a-SiO2 (4.1 OH/nm²), band of the antisymmetric C-H stretch of CH3 bonded to N (mixed with the symmetric C-H stretch of CH3 bonded to C; the lower in wavenumber of 2 such; one mode per cell) at the reacting site after the step O-H* + (O)2Hf(NEtMe)2* → (O)3Hf(NEtMe)* + HNEtMe (earlier: Hf(NEtMe)4 binds at O-H and loses NEtMe as HNEtMe, then the grafted group loses NEtMe as HNEtMe to another O-H), supercell cross-section 1.5 nm² by GGA-PBEsol (remark: such values missed their lab check in r2SCAN+rVV10; one small patch, and a learned potential made the glass; the product may have lower forms) -> harmonic wavenumber 2954 cm-1